First-principles data

[r2SCAN on HSE06 geometries] 4H-SiC [P63mc], As on Si's site next to vanadium (V, which isn't a vacancy) on Si's site, 4H polytype, charge 0, spin 1, on the hexagonal site of Si and the quasi-cubic site of Si, about Cs symmetry, nucleus: Si with 4 C at 1.84 to 1.90 Å, 3.1 Å from the atom with the most spin, mean of 2 alike (remark: the isotropic part lacks core polarization): isotropic HFCC of ²⁹Si = -16.8 MHz, ²⁹Si anisotropic hyperfine parameter b (with A∥ = a + 2b) = -0.97 MHz
[DD-PBE0 on HSE06 geometries] diamond cubic Si [Fd-3m], Pt on Si's site next to Te on Si's site, charge +1, spin 1/2, about Cs symmetry, nucleus: Si with 3 Si at 2.32 to 2.36 Å and 1 Pt at 2.33 Å, 2.33 Å from the atom with the most spin (remark: the isotropic part lacks core polarization): isotropic HFCC of ²⁹Si = -72.0 MHz, ²⁹Si anisotropic hyperfine parameter b (with A∥ = a + 2b) = -21.7 MHz
[DD-PBE0 on HSE06 geometries] beta-Si3N4 [P63/m], O on N's site next to Si on N's site, charge -1, spin 1/2, on the N site with 3 Si at a mean 1.74 Å and the N site with 3 Si at a mean 1.74 Å, about C1 symmetry, nucleus: Si with 3 N at 1.75 to 1.78 Å, with the most spin (remark: the isotropic part lacks core polarization): isotropic HFCC of ²⁹Si = -1062 MHz, ²⁹Si anisotropic hyperfine parameter b (with A∥ = a + 2b) = -48.5 MHz
[DD-PBE0 on HSE06 geometries] α-quartz SiO2 [P3221], Mg on Si's site next to interstitial Na, charge 0, spin 1/2, about C1 symmetry, nucleus: Si with 4 O at 1.60 to 1.64 Å, 1.64 Å from the atom with the most spin (remark: the isotropic part lacks core polarization): isotropic HFCC of ²⁹Si = 22.7 MHz, ²⁹Si anisotropic hyperfine parameter b (with A∥ = a + 2b) = -1.47 MHz
[HSE] zircon-type ZrSiO4, oxygen divacancy, charge -3, spin 1/2, about C1 symmetry, nucleus: Si with 3 O at 1.70 to 1.73 Å, 2.75 Å from the atom with the most spin (remark: the isotropic part lacks core polarization): isotropic HFCC of ²⁹Si = 61.0 MHz, ²⁹Si anisotropic hyperfine parameter b (with A∥ = a + 2b) = -6.49 MHz
[PBEsol on HSE06 geometries] Si2N2O [Cmc21], B on Si's site next to N on O's site, charge +1, spin 1/2, about C1 symmetry, nucleus: Si with 1 O at 1.60 Å and 3 N at 1.69 to 1.83 Å, 2.74 Å from the atom with the most spin (remark: the isotropic part lacks core polarization): isotropic HFCC of ²⁹Si = -29.9 MHz, ²⁹Si anisotropic hyperfine parameter b (with A∥ = a + 2b) = -3.58 MHz